Calculated properties

Task: estimate the harmonic transition-state theory on r2SCAN+rVV10//rev-vdW-DF2 result for the MoF(a) → Mo(a) + F(a) dissociation step on the Mo(321) facet (remark: the same calculation in rev-vdW-DF2 missed its lab check on barriers).
Answer: log10 of the forward rate constant in s⁻¹ (200 °C) 9.4, log10 of the forward rate constant in s⁻¹ (300 °C) 9.9, log10 of the forward rate constant in s⁻¹ (400 °C) 10.3 and log10 of the backward rate constant in s⁻¹ (300 °C, per site at unit coverages) 7.7

Q: What does harmonic transition-state theory on rev-vdW-DF2 give for the elementary reaction Ru(acac)3(ads) → Ru(acac)2(ads) + acac(ads) on the Ru(0001) surface (acac: acetylacetonate) (remark: this method missed its lab check on barriers; an adsorbed state has a lower form, perhaps behind a barrier; DFT didn't follow the whole path)?
A: The log10 of the forward rate constant in s⁻¹ (200 °C) is 9.4, the log10 of the forward rate constant in s⁻¹ (300 °C) is 9.9 and the log10 of the forward rate constant in s⁻¹ (400 °C) is 10.3.